DFT results

formula; space group; functional; result; observed
Fe3Cu; Pm-3m; PBEsol; "density of states within about 0.4 eV of the Fermi level 1.008 states/eV per atom; spin polarisation near the Fermi level 5.06 %; shear modulus (Hill average) 84.02 GPa; Young's modulus (Hill average) 216.9 GPa; highest zone-centre vibration of the computed cell 314.9 cm⁻¹; largest spin moment on one atom 1.981 μB"; -
α-Sn; Fd-3m; PBEsol; "density of states within about 0.4 eV of the Fermi level 0.088 states/eV per atom; shear modulus (Hill average) 21.53 GPa; Young's modulus (Hill average) 55.16 GPa; elastic constant C11 62.40 GPa; elastic constant C12 31.68 GPa; elastic constant C44 27.00 GPa"; "C11 = 69 GPa (gray tin, 300 K), C12 = 29 GPa (diamond), C44 = 36.2 GPa (gray tin, 300 K); Sn (tetragonal, I41/amd): shear modulus = 18.4 GPa; Sn (β, I41/amd): Young's modulus = 50 GPa"
Ca3Zn6As3Bi2P; P31m; optB88-vdW; density of states within about 0.4 eV of the Fermi level 0.038 states/eV per atom; -
In2GaTe2Se; P3m1; LDA; density of states within about 0.4 eV of the Fermi level 0.399 states/eV per atom; -